{"compound": "low-density a-InGaZnO₄ (ρ = 5.24 g/cm³)", "system": "Zn atom (bonded to 4 O; 2.58 Å from the defect) at interstitial H (charge -1; as a hydroxyl; nearest metals In at 2.4 Å, In at 2.5 Å, Zn at 2.6 Å, Zn at 2.8 Å and Ga at 3.1 Å)", "method": "HSE06 on r2SCAN geometries", "remark": "such values missed their lab check; a learned potential made the glass; metals trap two of the electrons, and in HSE06 such forms are almost never as stable as charge +1; includes a lasting rearrangement of the glass; the sign means little, as η is near 1", "electric quadrupole interaction constant C_Q(⁶⁷Zn) [MHz]": -29.2}